DFT results

According to r2SCAN+rVV10, the ligand transfer F* + WCl6 → Cl* + WFCl5, which hands Cl to a top Hf atom (originally bonded to 6 F) on HfF4(100) surface (1.52 nm² surface cell) (remark: not checked against measurements) has a ΔE of the deepest bound state found vs. the separated reactants of -1.04 eV and a reaction energy from the most stable bound state found to the separated products of 1.02 eV.

According to r2SCAN+rVV10, the ligand transfer F* + B(CH3)3 → CH3* + BF(CH3)2, which hands CH3 to a top Al atom (originally bonded to 2 O and 2 F) on F-terminated α-Al2O3(0001) (10.2 F/nm²) (1.37 nm² surface cell) (remark: not checked against measurements; the starting site has a lower form) has a ΔE of the deepest bound state found vs. the separated reactants of -0.83 eV and a reaction energy from the most stable bound state found to the separated products of 0.93 eV.